Calculated properties

t-PbTiO3, 180° domain wall, (100) wall plane, held at its room-temperature lattice; LDA on r2SCAN+rVV10 geometries (remark: not checked against measurements; may not be converged with the cell's length); Peierls barrier of the domain wall per unit area 106.6 mJ/m²
the 180° domain wall on (110) in tetragonal KNbO3, at -1% biaxial strain across the polar axis; DFT (r2SCAN) (remark: not checked against measurements; the path didn't fully converge); Peierls barrier of the domain wall per unit area 95.5 mJ/m²